tetragonal Ga5Al2Sb7 (space group I-4m2), ε_[001] = +1.2%, uniaxial by PBEsol -> me* 0.02 m₀
tetragonal BaSrLi2S2F2 (space group P4mm) by r2SCAN -> me* 0.59 m₀
monoclinic C8H6S2 (space group P2_1/c), ε_[001] = +0.75%, uniaxial by r2SCAN+D3(BJ) (remark: doubtful) -> me* 2.84 m₀
hexagonal MgSnSeTe (space group P6_3mc), lattice fixed to that of CdSnSeTe by rev-vdW-DF2 -> me* 0.36 m₀
monoclinic C12H12S4 (space group P2_1/c) by HSE06+D3(BJ) (remark: doubtful: the cell isn't fully relaxed) -> me* 2.70 m₀
C2H6Hg (space group P21/c), +3.38% shear strain between [001] and [010] by HLE17 -> me* 1.48 m₀
monoclinic Mg6S3SeTe2 (space group Cm) by PBEsol -> me* 0.23 m₀
Sn3SSe5 (space group Cm) by rev-vdW-DF2 (remark: doubtful) -> me* 0.28 m₀
triclinic C6H14F2N2O10Sn2 (space group P-1), at 3 GPa by HSE06 (remark: doubtful) -> me* 1.68 m₀
triclinic C18H8B2N4O4 (space group P-1), at 3 GPa by rVV10 (remark: doubtful: two programs disagree under rVV10) -> me* 1.98 m₀
monoclinic Cu4Sb4Se3STe4 (space group Pm), biaxially strained by -2% in the (001) plane by rev-vdW-DF2 -> me* 0.11 m₀
monoclinic BaBiBS4 (space group C2/m) by PBEsol (remark: doubtful) -> me* 0.57 m₀
cotunnite-type CdF2 by BEEF-vdW -> me* 0.36 m₀; vs experiment: CdF2 (Fm-3m): electron mass = 0.4 m_e
CuBi3O6 (space group P2/m) by PBEsol (remark: doubtful) -> me* 1.11 m₀
columbite-type SnO2, biaxially strained by -4.5% in the (100) plane by WC -> me* 0.18 m₀; vs experiment: unstrained SnO2 (P42/mnm): electron mass = 0.3 m_e (density-of-states)
orthorhombic Ba3ZnO4 (space group Amm2) by HSE06 -> me* 0.43 m₀
hexagonal W2MoSe6 (space group P-6m2), biaxially strained by +0.75% in the (0001) plane by SCAN (remark: doubtful) -> me* 0.72 m₀
Al7P2AsSb4 (space group R3m) by r2SCAN -> me* 0.17 m₀
C10H10Br2N2Pd (space group C2/m), -3% biaxial strain in the (100) plane by LDA (remark: doubtful) -> me* 1.93 m₀
monoclinic C2H4O2SSe (space group Pc), at 1.5 GPa by HSE06+D3(BJ) -> me* 0.92 m₀
trigonal Mg2SiSe4 (space group P-3m1) by PBEsol -> me* 0.19 m₀
Nb2Co2SiGe (space group P-4m2), -1.2% uniaxial strain along [001] by PBEsol -> me* 0.22 m₀
tetragonal MgNa2SnS4 (space group P-42m), lattice fixed to that of MgAg2SnS4 by SOGGA -> me* 0.29 m₀
monoclinic C6H3F3 (space group C2/c), at 1.5 GPa by HSE12 -> me* 2.49 m₀